Simulation summary

L12 PdCu3 (111), 8.6 Å thin film | PW91 (remark: doubtful: it includes the strain energy of another functional's geometry) | E_surf: 1.29 J/m²
NiAs-type NiBi in P63/mmc, (10-10) surface, 3.6 Å film | PBEsol | E_surf: 0.79 J/m²
gamma-CuBr (110) in F-43m, cubic, 11.9 Å thin film | PET-OMAD-S (machine-learned potential) | E_surf: -0.04 J/m²
FeAlF5 (100) in Immm, orthorhombic, 5.4 Å thin film | RPBE (remark: doubtful: it includes the strain energy of another functional's geometry) | E_surf: 0.70 J/m²
C54 TiGe2 in Fddd, (100) surface, 3.8 Å film | PW91 (remark: doubtful: it includes the strain energy of another functional's geometry) | E_surf: 1.33 J/m²
AsP (11-20) in R3m, rhombohedral, 9.1 Å thin film | SevenNet-l3i5 (machine-learned potential) | E_surf: 0.53 J/m²
PbZnSSe in P3m1, (11-20) surface, 7.9 Å film | LDA (remark: doubtful: the cells may differ in a second way, such as a distortion that only some of them made, so their differences needn't come from the stated change) | E_surf: 0.28 J/m²
AgInTe2 (11-20) in R3m, rhombohedral, 7.0 Å thin film | PBEsol (remark: doubtful: it includes the strain energy of another functional's geometry) | E_surf: 0.28 J/m²
ordered Cd0.25Zn0.75O (11-20) in P3m1, trigonal, 8.2 Å thin film | MACE-MPA-0 (machine-learned potential) | E_surf: 0.71 J/m²
rhombohedral Sb (11-20) in R-3m, rhombohedral, 10.9 Å thin film | LDA (remark: doubtful: it includes the strain energy of another functional's geometry) | E_surf: 0.60 J/m²
CoFe (010) in P2_1/m, monoclinic, 12.0 Å thin film | PBE | E_surf: 2.32 J/m²
Mn3Pt (0001) in P6_3/mmc, hexagonal, 4.0 Å thin film | MACE-MPA-0 (machine-learned potential) | E_surf: 1.56 J/m²
LiBC (11-20) in P6_3/mmc, hexagonal, 4.1 Å thin film | LDA (remark: doubtful: it includes the strain energy of another functional's geometry) | E_surf: 3.36 J/m²
NbH in I4/mmm, (001) surface, 7.9 Å film | PBE (remark: doubtful: it includes the strain energy of another functional's geometry) | E_surf: 2.37 J/m²
Ag (11-20) in R-3m, rhombohedral, 5.7 Å thin film | WC (remark: doubtful: it includes the strain energy of another functional's geometry) | E_surf: 1.16 J/m²; vs measured: Ag (Fm-3m): mean surface energy 1.13 J/m² (solid-vapor)
ordered PtGe0.5Si0.5 (010) in P2_1/m, monoclinic, 3.7 Å thin film | LDA (remark: doubtful: it includes the strain energy of another functional's geometry) | E_surf: 1.25 J/m²